Computed values

With PBEsol, we obtain for tetragonal Ag2VCl5Br (I4mm, No. 107) a density of states within about 0.2 eV of the Fermi level of 0.574 states/eV per atom, a spin polarisation near the Fermi level of 84.22 % and a largest spin moment on one atom of 1.318 μB.

Calculations on Ba2Sr2Zn (I4/mmm) (+2.25% uniaxial strain along [100], other dimensions held) with PBEsol yield a density of states within about 0.2 eV of the Fermi level of 1.165 states/eV per atom, an energy relative to the unstrained cell of 1.706 meV/atom and a uniaxial stress, positive in tension of 0.669 GPa.

With WC, we obtain for cubic NbCo2Pt (Fm-3m, No. 225) a density of states within about 0.2 eV of the Fermi level of 1.512 states/eV per atom, a mean Fermi velocity of 2.043 10⁵ m/s, a spin polarisation near the Fermi level of -55.28 % and a largest spin moment on one atom of 0.670 μB.

Calculations on tetragonal TaV5C4 (P4/m, No. 83) with LDA yield a density of states within about 0.2 eV of the Fermi level of 0.542 states/eV per atom.

Calculations on orthorhombic Ag7Cu (Fmmm, No. 69) with TM yield a density of states within about 0.2 eV of the Fermi level of 0.277 states/eV per atom.

Calculations on orthorhombic Bi (elemental bismuth) (Pnma, No. 62) (started as Pnma) with PBEsol+D3(BJ) (remark: doubtful: the k-mesh, or the interpolation on it, may be too coarse) yield a density of states within about 0.2 eV of the Fermi level of 0.447 states/eV per atom and a mean Fermi velocity of 6.080 10⁵ m/s.

Calculations on Ge6SiC (P3m1) (-1.2% biaxial strain in the (0001) plane) with PBEsol yield a density of states within about 0.2 eV of the Fermi level of 0.093 states/eV per atom, an energy relative to the unstrained cell of 3.475 meV/atom and a mean in-plane stress, positive in tension of -2.340 GPa.

With r2SCAN+D3(BJ), we obtain for monoclinic AgCuZn4 (C2/m, No. 12) (-4.5% biaxial strain in the (100) plane) a density of states within about 0.2 eV of the Fermi level of 0.194 states/eV per atom and a mean in-plane stress, positive in tension of -4.978 GPa.

With r²SCAN, we obtain for La2Au6Al (P-3m1) (-1.6% uniaxial strain along [0001]) a density of states within about 0.2 eV of the Fermi level of 0.400 states/eV per atom and a uniaxial stress, positive in tension of -1.076 GPa.

Calculations on Au3In (Pmmn) (+2.25% shear strain between [010] and [100]) with vdW-DF3-opt2 yield a density of states within about 0.2 eV of the Fermi level of 0.315 states/eV per atom.

Calculations on rhombohedral Nb3Ti2Mo2 (R-3m, No. 166) with BEEF-vdW yield a density of states within about 0.2 eV of the Fermi level of 1.173 states/eV per atom.

Calculations on rhombohedral BaSrRhPb (R3m, No. 160) with LDA yield a density of states within about 0.2 eV of the Fermi level of 0.971 states/eV per atom.

With PBEsol, we obtain for CrMn2Pd (Fm-3m) (remark: doubtful) a density of states within about 0.2 eV of the Fermi level of 1.151 states/eV per atom, a mean Fermi velocity of 2.680 10⁵ m/s, a spin polarisation near the Fermi level of -6.43 % and a largest spin moment on one atom of 3.231 μB.

Calculations on Eu2MgZnAl6 (C222) (-1.5% biaxial strain in the (100) plane) with HSE06 yield a density of states within about 0.2 eV of the Fermi level of 0.238 states/eV per atom, a spin polarisation near the Fermi level of -0.10 %, a largest spin moment on one atom of 6.976 μB, an energy relative to the unstrained cell of 4.200 meV/atom and a mean in-plane stress, positive in tension of -2.058 GPa.

Calculations on hexagonal ScV2 (P6/mmm, No. 191) (+1% biaxial strain in the (0001) plane) with LDA yield a density of states within about 0.2 eV of the Fermi level of 1.125 states/eV per atom, a mean Fermi velocity of 2.641 10⁵ m/s, an energy relative to the unstrained cell of 2.280 meV/atom and a mean in-plane stress, positive in tension of 2.401 GPa.

Calculations on orthorhombic MgIrRuCoC (Pmmm, No. 47) with PBEsol yield a density of states within about 0.2 eV of the Fermi level of 0.700 states/eV per atom, a shear modulus (Hill average) of 140.9 GPa, a Young's modulus (Hill average) of 354.3 GPa, a Poisson's ratio (Hill average) of 0.258, a longitudinal speed of sound in a polycrystal of 6.371 km/s and a transverse speed of sound in a polycrystal of 3.641 km/s.